Calculated properties

Zn2MgSe3 [P3m1, no. 156] was studied in PBE, where its atomic volume equals 24.7 Å3/atom.

Pt2TlS3 [P-3m1] (-0.75% biaxial strain in the (0001) plane) was studied in PBE, where its unit-cell edge length a equals 7.148 Å, its lattice constant c equals 6.315 Å, its D_calc equals 8.209 g/cc, its mean distance to the closest neighbouring atom equals 2.487 Å, its shortest S–neighbor distance in the first coordination shell equals 2.357 Å and its longest center-to-vertex distance in the S coordination polyhedron equals 2.408 Å.

Ge9Si5 [R3m, no. 160] (ε_biax = -1.6% in the (0001) plane) was studied in GFN1-xTB (tight binding), where its atomic volume equals 23.0 Å3/atom.

Within PBE, GeSi2O6 [C222, no. 21] (ε_biax = +1.5% in the (001) plane) is found to have a unit-cell edge length a of 5.240 Å, a lattice constant b of 9.233 Å, a lattice constant c of 5.587 Å, a D_calc of 2.763 g/cc, a mean distance to the closest neighbouring atom of 1.640 Å and a shortest Ge–neighbor distance in the first coordination shell of 1.748 Å.

Within r2SCAN+SOC, AlBN2 [R3m, no. 160] is found to have an atomic volume of 8.2 Å3/atom.

Hf3N2O3 [Cmcm, no. 63] was studied in r2SCAN, where its longest center-to-vertex distance in the O coordination polyhedron equals 2.298 Å.

Within r2SCAN+rVV10, CaZn2P2 [P-3m1] (-1.5% biaxial strain in the (10-10) plane) is found to have a theoretical electronic band gap of 0.88 eV.

Within PBE, silver thiophosphate [I-42m, no. 121] is found to have a formation enthalpy of -0.18 eV atom⁻¹.

cubic rubidium hexabromostannate was studied in PBE+D3, where its atomic volume equals 35.5 Å3/atom.

ordered Ga0.5Al0.5N [R3m, no. 160] was studied in PET-MAD-S 1.6 (machine-learned potential), where its Hill shear modulus equals 121.8 GPa, its VRH-averaged elastic modulus E equals 302.7 GPa, its elastic stiffness c11 equals 397.2 GPa, its elastic stiffness c12 equals 114.5 GPa, its elastic stiffness c13 equals 77.17 GPa and its elastic stiffness c33 equals 433.5 GPa.

Within LDA, Li3In [Fm-3m] is found to have an elastic stiffness c44 of 34.85 GPa, a νH of 0.238, a longitudinal wave speed cL in a polycrystal of 4.211 km s⁻¹, a polycrystalline transverse sound velocity of 2.470 km s⁻¹ and a θD^el of 318.1 K.

hcp Sn [P63/mmc] (started as hcp) was studied in GFN1-xTB (tight binding), where its ΔE relative to P63/mmc equals -1222 meV per atom.

Sn2TiS5Se [P3m1, no. 156] was studied in LDA, where its theoretical electronic band gap equals 0.00 eV.

anatase-type tin dioxide was studied in HSE06@PBE, where its theoretical direct band gap equals 3.787 eV. Experiment gives SnO2 (rutile, P42/mnm) a band gap of 3.5 eV.

Within Tersoff (force field), wurtzite gallium arsenide [P63mc, no. 186] (+2% biaxial strain parallel to (10-10), zero out-of-plane strain) is found to have a lowest q = 0 optical phonon frequency ν_opt (minus sign if imaginary) of 92.92 cm⁻¹.

Within LDA, Hg3S2Se [I-4m2, no. 119] (remark: without LO-TO splitting) is found to have a top zone-centre optical mode of 267 cm⁻¹.